Calculated properties

bare, unpassivated (100) MgO, Cl atom (bonded to Si, and to Mg of the surface; one of 2 alike) of intact adsorbed SiH2Cl2, coverage 0.71 per nm²
functional: r²SCAN ΔSCF on r²SCAN+rVV10 geometries
remark: not checked against measurements; a bond of the surface opens
chemical shift ΔE_b of the chlorine 2p3/2 binding energy relative to chlorine bonded to silicon in SiH2Cl2 vapour: -3.43 eV
initial-state contribution to the Cl 2p3/2 core-level shift relative to Cl bonded to Si in gas-phase SiH2Cl2: -2.15 eV
screening term in ΔE_B(Cl 2p3/2) relative to Si-bound Cl in SiH2Cl2(g): -1.28 eV

amorphous HfO2 with 6.7 F per nm², Cl atom (bonded to Hf of the surface) of reacted MoO2Cl2 (split into ClMoO2 (on Hf and O) and Cl (on Hf)), coverage 0.84 per nm²
functional: HSE06 ΔSCF on r²SCAN+rVV10 geometries
remark: not checked against measurements; one small patch, and a learned potential made the glass; the surface is metastable, as it has a lower form; other products may be lower
chemical shift ΔE_b of the chlorine 2p3/2 binding energy relative to chlorine bonded to molybdenum in MoO2Cl2 vapour: -3.07 eV